Q: What does PBEsol give for Sr2HgSn [P4/mmm] (P4/mmm order with 67% unlike pairs)?
A: The calculated Eg is 0.00 eV.

Task: estimate the PBEsol result for CoRu5 [Amm2].
Answer: calculated Eg 0.00 eV